DFT results

BiSb3As4Se4 (Cm, No. 8) was studied in MACE-MPA-0 (machine-learned potential) (remark: doubtful: it includes the strain energy of another functional's geometry), where its formation energy referenced to the C2/m phases of BiAsSe and SbAsSe equals 0.494 meV/atom. BiSbAs2Se2 (C2/m, No. 12) was studied in MACE-MPA-0 (machine-learned potential) (remark: doubtful: it includes the strain energy of another functional's geometry), where its formation energy referenced to the C2/m phases of BiAsSe and SbAsSe equals -1.020 meV/atom. Bi3SbAs4Se4 (Cm, No. 8) was studied in MACE-MPA-0 (machine-learned potential) (remark: doubtful: it includes the strain energy of another functional's geometry), where its formation energy referenced to the C2/m phases of BiAsSe and SbAsSe equals 0.213 meV/atom.